First-principles data

Task: estimate the MACE-MPA-0 (machine-learned potential) result for Rh2Pd2SbAs [P4mm] (+2% uniaxial strain along [110]).
Answer: cell volume per atom 17 A^3/atom